Q: What does DFT (r2SCAN) give for AlInGaPSb₂ (space group No. 20)?
A: The mean distance from Al to its 4 nearest neighbours is 2.535 Å.

Task: estimate the PBE+D3(BJ) result for ordered In₀.₅Al₀.₅S₀.₅Se₀.₅ (space group No. 6).
Answer: mean distance from Al to its 4 nearest neighbours 2.477 Å

Task: estimate the DFT-PBE result for β-AlGaO₃ (space group No. 12).
Answer: mean distance from Al to its 4 nearest neighbours 1.905 Å and mean distance from Ga to its 4 nearest neighbours 1.864 Å

Q: What does DFT-PBE give for ordered Ga₀.₇₅Al₀.₁₂₅In₀.₁₂₅P (space group No. 6)?
A: The mean distance from Al to its 4 nearest neighbours is 2.375 Å and the mean distance from In to its 4 nearest neighbours is 2.519 Å.

Task: estimate the DFT-PBE result for ordered InAl₀.₅Ga₀.₅O₃ (space group No. 8).
Answer: mean distance from Al to its 4 nearest neighbours 1.816 Å and mean distance from Ga to its 4 nearest neighbours 1.868 Å

Task: estimate the DFT-PBE result for Al₅GaAs₄Sb₂ (space group No. 1).
Answer: mean distance from Al to its 4 nearest neighbours 2.556 Å

Q: What does DFT (r2SCAN) give for In₂AlGa₃Sb₂As₄ (space group No. 5)?
A: The mean distance from Al to its 4 nearest neighbours is 2.567 Å and the mean distance from Ga to its 4 nearest neighbours is 2.525 Å.

Task: estimate the DFT-PBEsol result for ordered Al₀.₇₅In₀.₂₅P₀.₅As₀.₅ (space group No. 42).
Answer: mean distance from Al to its 4 nearest neighbours 2.418 Å

Task: estimate the DFT-PBE result for In₉AlGa₂As₁₂ (space group No. 8).
Answer: mean distance from Al to its 4 nearest neighbours 2.554 Å and mean distance from Ga to its 4 nearest neighbours 2.569 Å

Q: What does DFT (r2SCAN) give for LaLu5Al2O12 (space group Cm)?
A: The mean distance from Al to its 4 nearest neighbours is 1.773 Å.